Computed values

Compound; Symmetry; Functional; Main component Vzz of the EFG tensor at Sr [×10²¹ V/m²]; Asymmetry parameter of the electric field gradient at Sr; Magnitude of the Sr quadrupole coupling constant [MHz]; Highest pure quadrupole resonance frequency of strontium [MHz]; Main component Vzz of the EFG tensor at Rh [×10²¹ V/m²]; Asymmetry parameter of the electric field gradient at Rh
Rh2SrSi; Pmmn; DFT (r2SCAN); -5.07; 0.93; 37.4; 5.77; -6.90; 0.40